First-principles data

| compound | symmetry | theory | remark | E_mix (ref. Ca₂Ir₃O₈ and Sr₂Ir₃O₈, both R-3m) [meV atom⁻¹] |
|---|---|---|---|---|
| SrCaIr₃O₈ | R3m | LAK | doubtful: it includes the strain energy of another functional's geometry | 4.564 |